Calculated properties

Task: estimate the TM result for Y3Ag2In (P4/mmm) (remark: doubtful: it includes the strain energy of another functional's geometry).
Answer: formation energy -0.4 eV/atom